Calculated properties

## CuAu-ordered GaAlAs2 [P-4m2], Fe on Ga's site, an ordered alloy
r2SCAN with HSE06 band edges results
remark: less sure for a partly filled d or f shell; this method missed its lab check
transition level ε(0/−1) measured from the VBM: 0.92 eV
transition level ε(0/−1) measured down from the CBM: 0.93 eV

## pristine Cu(111) against a methylated amorphous SiO$_{2}$ model of SiOCH bearing 2.8 Si-CH$_{3}$ and 1.4 OH groups per nm², initial uptake of bis(ethylcyclopentadienyl)ruthenium after the inhibitor (diethylamino)trimethylsilane (100 Pa; a full layer wherever it stays), P$_{prec}$ = 10 Pa
transition-state theory on r2SCAN+rVV10 (no better than guessing on published processes) results
remark: this method missed its lab check on sticking probabilities; first steps on ideal surfaces, not a film's selectivity; one patch of a glass that a learned potential made; the slab may have a lower form; this approach missed its lab check on selectivity; uptake on Cu(111) may be too high
decadic logarithm of the uptake rate ratio r(Cu(111))/r(SiOCH) at 250 °C: 19.8
decadic logarithm of the uptake rate ratio r(Cu(111))/r(SiOCH) at 350 °C: 16.4

## H-terminated Si$_{0.5}$Ge$_{0.5}$(100)-(2×1) with one H per dimer atom, reaction Si-H* + ZnEt2 → Si-ZnEt* + C2H6 (ligand exchange on a hydrogen-ended surface), A = 1.22 nm² per surface cell
transition-state theory on rev-vdW-DF2//r2SCAN+rVV10 results
remark: not checked against measurements; one random arrangement of the alloy
lg(k/s⁻¹), adsorbed state → TS, at 100 °C: -4.3
lg(k/s⁻¹), adsorbed state → TS, at 200 °C: -0.7
lg(k/s⁻¹), adsorbed state → TS, at 300 °C: 1.7
lg(k/s⁻¹), adsorbed state → TS, at 400 °C: 3.4

## H2 adsorbed on α-quartz SiO2(0001) with 9.7 geminal silanols per nm², coverage 0.70 per nm², intact
r2SCAN+rVV10 results
Q$_{Bader}$(adsorbate), net: 0.00 e
adsorbate-induced shift of the vacuum level: -0.01 eV